{"compound": "α-cristobalite SiO2(101) with 4.9 single silanols per nm²", "system": "C atom (in a molecule with no bond to the surface; bonded to 3 H and N; one of 3 alike) of intact adsorbed AlH3(NMe3), coverage 0.61 per nm²", "method": "PBEsol ΔSCF on r²SCAN+rVV10 geometries", "remark": "its lab check passed, but had no case like this", "core-level C 1s binding energy (from the vacuum level of the adsorbate-free surface, calibrated to one measured line) [eV]": 292.05}
{"compound": "amorphous SiO2 with one OH group to six Si (modelled as Si36O75H6)", "system": "reaction Si-O + H2S → Si-SH + H-O of one molecule with one Si-O bond, lowest found in a search over such bonds", "method": "r²SCAN on r²SCAN+rVV10 geometries", "remark": "barely checked against measurements; the glass is a bond-switching model; probably about 0.2 eV too low, to judge by coupled cluster on molecules", "transition-state energy (relative to the free gas and the empty glass) [eV]": 1.26}
{"compound": "an extra K atom in amorphous Ir45Ta55", "system": "relaxed from the largest voids, mean over sites", "method": "PBEsol on r²SCAN geometries", "remark": "the same calculation in r2SCAN missed its lab check; a learned potential made the glass; single hops understate the barrier to diffusion", "barrier of the easiest single hop [eV]": 2.24}
{"compound": "ferroelectric orthorhombic (Pca2_1) ZrO2 with 1.56% uncompensated oxygen vacancies (per O site)", "system": "(001)-oriented film under -2% in-plane biaxial strain, Zr32O63 cell, homogeneous polarization reversal in which the polar layers become spacers and the spacers become polar", "method": "PBEsol", "remark": "the same calculation in r2SCAN+rVV10 missed its lab check; real films switch at far lower fields", "intrinsic coercive field from the path's steepest slope (forward) [MV/cm]": 10.4, "intrinsic coercive field from the path's steepest slope (backward) [MV/cm]": 9.1}
{"compound": "CuAl2 (θ phase) (211) twin boundary with In on Cu sites", "system": "most compressed Cu substitutional site, solute coverage 1/0.74 nm⁻²", "method": "r²SCAN", "remark": "not checked against measurements; a lower, rearranged form isn't counted", "segregation energy from a substitutional site in bulk CuAl2 (negative if bound) [eV]": -0.02}
{"compound": "alpha-Al2O3", "space_group": "R-3c", "system": "interstitial Ni, charge -1, spin 1/2, about C1 symmetry, nucleus: O with 4 Al at 1.81 to 2.01 Å and 1 Ni at 2.22 Å, 2.22 Å from the atom with the most spin", "method": "HSE06", "remark": "this charge is never the stable one", "principal ¹⁷O hyperfine value (smallest in size) [MHz]": -195, "principal ¹⁷O hyperfine value (middle in size) [MHz]": -196, "principal ¹⁷O hyperfine value (largest in size) [MHz]": -228, "core-polarization part of the isotropic ¹⁷O hyperfine coupling [MHz]": 5.62}
{"compound": "indium gallium oxide (amorphous, 1 In per 1 Ga)", "system": "In atom (bonded to 5 O and 1 H; to 5 O without the defect; 1.91 Å from the defect) at interstitial H (charge -1; as H on metal; nearest metals Ga at 1.7 Å, In at 1.9 Å, Ga at 2.9 Å, Ga at 3.0 Å and In at 3.5 Å)", "method": "r²SCAN", "remark": "such values missed their lab check, which had only other elements; a learned potential made the glass; usually not the lowest form at this charge", "quadrupole coupling C_Q of ¹¹⁵In [MHz]": -63, "field-gradient asymmetry η": 0.69}
{"compound": "AlFI2/NiAl(100) (Al-terminated)", "method": "r²SCAN+rVV10//rev-vdW-DF2", "remark": "the same calculation in rev-vdW-DF2 missed its lab check", "adsorption energy (negative if bound) [eV]": -3.15, "formation energy (against Al(s), HF(g), HI(g) and H2(g)) [eV]": -6.30}
{"compound": "MgSiO3 glass", "system": "reaction Si-O + H2 → Si-H + H-O of one molecule with one Si-O bond, one representative 1.68 Å bond, the attacked silicon having 4 O neighbours and the leaving O having 2 Si and 1 Mg neighbours at 90° and 154° from the bond, pre-reaction complex", "method": "r²SCAN+rVV10", "remark": "a learned potential made the glass", "Bader charge of the attacked Si [e]": 3.23, "Bader charge of the leaving O [e]": -1.66, "Bader charge of the molecule's attacking H [e]": 0.06, "Bader charge of the transferred H [e]": -0.07}
{"compound": "bare CoSi2(111), ending in a Si-Co-Si trilayer", "system": "ordered monolayer of the amine C4H11N (R-NH2 → RNH2*, R = butyl), surface density 3.28 molecules per nm², 2 in each cell", "method": "r²SCAN+rVV10 on rev-vdW-DF2 geometries", "remark": "not checked against measurements", "work function of the uncoated surface [eV]": 5.34}
{"compound": "Si diffusion along the bcc W Σ5[001](210) STGB", "method": "RPBE", "remark": "the same calculation in r2SCAN missed its lab check; may depend on the cell's width", "activation energy including any defect formation (along [001]) [eV]": 3.28, "activation energy in the easiest direction minus the bulk's [eV]": -1.40, "activation energy in the easiest direction minus the bulk's, plus the segregation energy [eV]": -3.54}
{"compound": "regular near-interface Hf-O bond for (100)-oriented orthorhombic Hf0.5Zr0.5O2 on amorphous Al2O3", "system": "0.0 Å into the amorphous Al2O3 from interface 1, total charge 0, reaction: among the atoms of Hf-O + H2O, a step that breaks Al-O, Al-O, Al-O and O-H and forms Zr-O, Hf-O, Al-O, Al-O, Al-O and O-H", "method": "r²SCAN+rVV10", "remark": "one path at one site in one model; not checked against measurements", "reaction energy (final less initial state) [eV]": 0.09}
{"compound": "Si3N4/Si(001) stack", "system": "Si atom (bonded to 3 Si at 2.37 to 2.43 Å; 3.6 Å from the defect's centre; 9.3 Å into the Si from the other interface) at a Si vacancy (charge -2; 9.3 Å into the Si from the interface) in a stack", "method": "HSE06 ΔSCF", "remark": "atoms' shifts narrowly missed their lab check; one small model of the interface; the frozen core made Si's shifts 12% too large in test molecules; not converged with the cell's size", "core-level Si 2p binding-energy shift (relative to the mean line inside the Si without the defect) [eV]": -1.07}
{"compound": "zinc oxide (ZnO)", "system": "Cu-for-Zn substitution paired with a Mg-for-Zn substitution, charge +1, spin 1, about C1 symmetry, nucleus: Cu with 4 O at 1.89 to 1.90 Å, part of the defect and with the most spin", "method": "HSE06", "remark": "transition-metal guests' couplings missed their lab check; much of the isotropic part may be the PAW potential's error; the orbital term is left out, and may be large", "isotropic ⁶³Cu hyperfine coupling a [MHz]": -283}
{"compound": "indium zinc oxide (amorphous, 1 In per 2 Zn)", "system": "8 non-hydroxyl O atoms (those within 4 Å of the defect) at interstitial H (charge +1; as a hydroxyl; nearest metals Zn at 2.3 Å, Zn at 2.4 Å, Zn at 2.6 Å, Zn at 2.6 Å and Zn at 2.6 Å)", "method": "r²SCAN", "remark": "not checked against measurements; a learned potential made the glass; without the cell's charged background, about 0.2 eV higher per unit of positive charge", "mean initial-state O 1s binding-energy shift (relative to the same atoms without the defect) [eV]": 0.19}
{"compound": "β-ZrF4(100) bearing one additional ZrF4 unit", "system": "ligand transfer F* + AlCl3 → Cl* + AlFCl2, which hands Cl to the added Zr atom (originally bonded to 6 F), surface unit cell of 1.54 nm²", "method": "HSE06-D3(BJ)//r²SCAN+rVV10", "remark": "not checked against measurements", "adsorption energy before reaction (negative if bound) [eV]": -1.85, "reaction energy (from the separated reactants to the separated products) [eV]": 0.02, "reaction energy (from the separated reactants to the adsorbed products, before desorption) [eV]": -1.18, "desorption energy of the gaseous product [eV]": 1.19}
{"compound": "cubic ordered Mg0.75Cd0.25Te", "space_group": "No. 215", "system": "B interstitial, alloy with an ordered atomic arrangement", "method": "DD-RSH-CAM", "distance from the B atom to its nearest neighbour, Te (charge +3) [Å]": 2.32, "distance from the B atom to its nearest neighbour, Cd (charge +1) [Å]": 2.18, "distance from the B atom to its nearest neighbour, Te (charge 0) [Å]": 2.12, "distance from the B atom to its nearest neighbour, Te (charge -1) [Å]": 2.23, "distance from the B atom to its nearest neighbour, Cd (charge -2) [Å]": 2.23}
{"compound": "hydroxylated (0001) surface of hexagonal La2O3 with 10.0 OH groups per square nanometer", "system": "band of the symmetric La-O stretch of OH bonded to Hf and two La (mixed with the antisymmetric La-O stretch of O bonded to Hf and three La; skeletal bend at Hf bonded to two Cl and four O; one mode per cell) at the reacting site after the step O-HfCl3* + H2O → O-HfCl2(OH)* + HCl (earlier: HfCl4 binds at O-H and loses Cl as HCl), 1.2 nm² supercell", "method": "r²SCAN+rVV10", "remark": "such values missed their lab check in r2SCAN+rVV10; one of several forms of this termination; the product may have lower forms; less sure, as it couples to atoms that were held", "harmonic wavenumber [cm-1]": 319, "harmonic wavenumber with D in place of H [cm-1]": 311}
{"compound": "Rh atom inserted into amorphous Sc2O3", "system": "net charge +1, Fermi energy at midgap, cell average over ground-state sites", "method": "HSE06 on r²SCAN geometries", "remark": "not checked against measurements; a learned potential made the glass; the glass settled further in some cells", "solution energy (against a free Rh atom) [eV]": -2.80}
{"compound": "Ir atom inserted into amorphous La2Hf2O7", "system": "net charge +1, Fermi energy at midgap, cell average over ground-state sites", "method": "DD-PBE0 on r²SCAN geometries", "remark": "not checked against measurements; a learned potential made the glass", "solution energy (against a free Ir atom) [eV]": -4.15}
{"compound": "HfS2 (P-3m1) with N on 5.56% of the S sites (1.7×10²¹ cm⁻³)", "system": "bulk layered crystal, periodic array of neutral dopants, at the undoped r2SCAN+rVV10 lattice, no spin-orbit coupling", "method": "r²SCAN on r²SCAN+rVV10 geometries", "remark": "not checked against measurements", "band velocity relative to the undoped band's (corrected for the array's band folding, at the Fermi surface)": 0.86, "spectral weight kept by the unfolded band (at the Fermi surface) [%]": 91, "share of the band on N (at the Fermi surface) [%]": 1.9, "share of the band on the replaced atom before doping (at the Fermi surface) [%]": 5.1}
{"compound": "excess oxygen atom in a-Ru50Ti50", "system": "in one cell, at the highest saddle of the easiest endless path, with nearby atoms Ti 2.01, Ti 2.05, Ru 2.08, Ti 2.13, Ru 2.31 Å away, without zero-point energy", "method": "PBEsol on rescaled r²SCAN geometries", "remark": "not checked against measurements; for H in metallic glasses such barriers are mostly above the measured ones; a learned potential made the glass", "activation energy of permeation (per atom, from triplet O2 gas) [eV]": -2.43, "activation energy of diffusion [eV]": 1.99}
{"compound": "LiF bulk phase", "space_group": "Fm-3m", "system": "etch reaction LiF(s) + 2 N2H4(g) → LiF(N2H4)2(g)", "method": "RPBE//r²SCAN+rVV10", "remark": "only r2SCAN+rVV10 has a lab check's verdict", "overall reaction energy per atom removed [eV]": 0.82}
{"compound": "crystalline Si3Ge (P-4m2) with 1.9×10²⁰ cm⁻³ of Sb impurities at 0.521% Si-site occupancy", "system": "ordered alloy, charge-neutral dopants repeated periodically, Si_2Ge_2-coordinated site, cell at the pristine-host r2SCAN lattice, site symmetry mm2 (C2v), spin-orbit omitted", "method": "r²SCAN", "remark": "the same calculation in HSE06 missed its lab check; another form is close in energy, and other methods may prefer it", "optical effective mass (undoped host with as many electrons in rigid bands) [m_e]": 0.450, "unscreened plasma energy (undoped host with as many electrons in rigid bands) [eV]": 0.759}